Computed values

With r²SCAN+D3(BJ)+SOC, we obtain for CsCl-type AgBr in Pm-3m, #221 an energy relative to the rock-salt phase of 167.8 meV/atom.